Q: What does r²SCAN ΔSCF on r²SCAN+rVV10 geometries give for a Cl atom (bonded to C of the surface) of reacted SiCl4 (split into Cl3Si (on O) and CH3Cl (with CH3 from the slab, with no bond to the surface)) on α-cristobalite SiO2(101) surface with 4.9 OCH3 groups per nm² (coverage 0.61 per nm²) (remark: its lab check passed, but had no case like this; other products may be lower)?
A: The Cl 2p3/2 BE (vs. E_vac of the adsorbate-free surface, one-point calibration to experiment) is 204.56 eV.